Computed values

HfCo2Ga (Fm-3m, No. 225) (-1% uniaxial strain along [111]) was studied in r²SCAN, where its lowest q = 0 optical phonon frequency ν_opt (minus sign if imaginary) equals 189.8 cm⁻¹.

Cu2GeS2Te (Imm2) (+2% uniaxial strain along [010], other dimensions held) was studied in r²SCAN, where its calculated lowest direct band-gap energy E_dir equals 0.361 eV.